First-principles data

Calculations on RbBiS2 (R-3m) with WC yield a calculated E$_{g}$^dir of 1.656 eV.
Calculations on AgInTe$_{2}$ (I-42d) with HSE06@PBE yield a calculated E$_{g}$^dir of 0.881 eV. Measurements on it find a smallest direct gap of 1.12 eV (300 K, absorption).